According to DFT (PBE), a (11-20)-oriented ordered Cd0.4Zn0.6Se0.4Te0.6 surface (R3m, no. 160) (6.6 Å thick layer) has an electron affinity of 3.88 eV.
At the PBEsol+D3(BJ) level, Al3In2GaP3As3 (Cm, no. 8) (remark: doubtful: it includes the strain energy of another functional's geometry) shows an energy of mixing from AlGaPAs and AlInPAs in the R3m structure of -2.030 meV/atom.